formula & space group & functional & calculated band gap Eg [eV] \\
\hline
URe2 & P63/mmc & r2SCAN+SOC & 0.00 \\